Crystal, Symmetry, Case, Theory, Result, experimental value
BiYZr, No. 129, -, r2SCAN, a-axis length 4.365 Å; lattice constant c 8.394 Å; ρ_calc 8.080 g/cm³; nearest-neighbor distance averaged over all atoms 3.126 Å, -
AlB2-type vanadium diboride, No. 191, "ε_[0001] = +1.5%, uniaxial", r2SCAN, a-axis length 2.979 Å; lattice constant c 3.059 Å; ρ_calc 5.125 g/cm³; nearest-neighbor distance averaged over all atoms 1.914 Å; min. B–1NN distance 1.720 Å; maximum distance from B to its first-shell neighbors 1.720 Å, "unstrained VB2 (C32 (AlB2 type), P6/mmm): a = 2.998, c = 3.055 Å; unstrained VB2 (P6/mmm): density 5 g/cm³ (given as specific gravity)"
PtS₂Se₂Ti, No. 164, -, r2SCAN+D3(BJ), a-axis length 3.569 Å; lattice constant c 11.21 Å; ρ_calc 6.247 g/cm³; nearest-neighbor distance averaged over all atoms 2.470 Å, -
Na2AsPS4, P1, +1% uniaxial strain along [001], r2SCAN, a-axis length 5.599 Å; lattice parameter b 5.764 Å; lattice constant c 6.898 Å; ρ_calc 2.476 g/cm³; nearest-neighbor distance averaged over all atoms 2.311 Å; min. As–1NN distance 2.176 Å, -
strontium scandate, No. 40, +0.5% (010) biaxial strain, r2SCAN, a-axis length 8.795 Å; lattice parameter b 9.428 Å; lattice constant c 5.768 Å; ρ_calc 3.354 g/cm³; nearest-neighbor distance averaged over all atoms 2.036 Å; min. Sr–1NN distance 2.440 Å, unstrained SrSc2O4 (Pnma): density 4.59 g/cm³
HfO₄Pb, No. 109, -, r2SCAN, a-axis length 6.917 Å; lattice constant c 6.669 Å; average bond length from Pb to its 6 closest atoms 2.173 Å; average bond length from Hf to its 6 closest atoms 2.095 Å, -
BeSSe₅Zn₅, No. 6, pressure: 0.5 GPa, r2SCAN, a-axis length 6.762 Å; lattice parameter b 3.908 Å; lattice constant c 9.581 Å; ρ_calc 5.004 g/cm³; nearest-neighbor distance averaged over all atoms 2.342 Å; min. Be–1NN distance 2.160 Å, -
In2ZrCl6, P-3m1, -, r2SCAN, a-axis length 7.144 Å; lattice constant c 5.910 Å; ρ_calc 3.392 g/cm³; nearest-neighbor distance averaged over all atoms 2.627 Å; average bond length from In to its 12 closest atoms 3.609 Å, -
MgZn4Se3Te2, R3m, +1% biaxial strain in the (0001) plane, HSE06, a-axis length 4.229 Å; lattice constant c 51.51 Å; ρ_calc 4.858 g/cm³; nearest-neighbor distance averaged over all atoms 2.534 Å; min. Te–1NN distance 2.629 Å; maximum distance from Te to its first-shell neighbors 2.790 Å, -
BiCl₆CsCu₂, No. 148, "ε_[0001] = -1%, uniaxial", r2SCAN, a-axis length 6.901 Å; lattice constant c 24.15 Å; ρ_calc 3.409 g/cm³; nearest-neighbor distance averaged over all atoms 2.397 Å; min. Cu–1NN distance 2.220 Å; maximum distance from Cu to its first-shell neighbors 2.220 Å, -
Ca5NbO6, C2/m, +2.4% uniaxial strain along [100], PBEsol, a-axis length 5.861 Å; lattice parameter b 9.859 Å; lattice constant c 5.690 Å; ρ_calc 4.182 g/cm³; nearest-neighbor distance averaged over all atoms 2.275 Å; min. Ca–1NN distance 2.325 Å, -
HfMoGe, Pnma, -0.5% biaxial strain in the (010) plane, r2SCAN, a-axis length 6.944 Å; lattice parameter b 3.551 Å; lattice constant c 8.274 Å; ρ_calc 11.30 g/cm³; nearest-neighbor distance averaged over all atoms 2.622 Å; min. Mo–1NN distance 2.559 Å, -